Na2 Pt1 S2 [Immm] was studied in PET-OMat-S+D3(BJ) (machine-learned potential), where its bulk elastic modulus equals 50 GPa. cubic perovskite potassium niobate was studied in SevenNet-l3i5 (machine-learned potential), where its bulk elastic modulus equals 174 GPa. Measurements on KNbO3 (perovskite, Amm2) find a bulk modulus of 138 GPa.